Calculated properties

DD-r2SCAN gives the Ta(Hf)–S(O) pair in monoclinic HfO2 (No. 14) (minimum-energy configuration at every charge state) (remark: its two charges lie on unlike sites or axes; not checked against measurements) a (+1/0) CTL above the VBM of 4.74 eV, a ∂(ε(+1/0) − E_VBM)/∂P of 17 meV/GPa and a d[EC − ε(+1/0)]/dP of -9 meV/GPa. hybrid DFT (HSE06) gives Cu on Hf's site in HfSiO4 (I41/amd) (net spin 2 μB at charge -1 and 1 μB at charge -2) a (-1/-2) CTL above the VBM of 1.55 eV and a (-1/-2) CTL below the CBM of 5.69 eV.